ABC-type thermal ALD of Ir on Ir(111) (A = IrCp(CO)2, B = O₂, C = NH₃) (doses: 10 Pa for 2 s then 100 Pa for 10 s then 100 Pa for 10 s, with 5 s purges) was studied in a mean-field microkinetic model on RPBE//rev-vdW-DF2 (worse than guessing on published processes) (remark: this model missed its lab check; the precursor already loosens a ligand as it lands; the model has no sink for the precursor's carbon, so any that stays limits growth; etching, with solid C favoured; that may be false, as this functional puts deposition too far uphill; not yet steady; etching may be this functional's error), where its net Ir loading per cycle at T = 200 °C equals -260 atoms/nm².